First-principles data

## TiSi2 in Cmcm, interstitial F, another low site, F next to 1 Si and 2 Ti, 1.18 Å from the nearest ideal Si site
PBEsol on rescaled r2SCAN geometries results
remark: not checked against measurements
energy relative to the most stable r2SCAN site (F with 1 Si and 2 Ti neighbors) excluding zero-point energy: -0.03 eV